Computed values

DFT-r2SCAN gives Sr2CuO2ClI (I4mm) a N(E) within ~0.4 eV of E<sub>F</sub> of 0.131 states/eV per atom.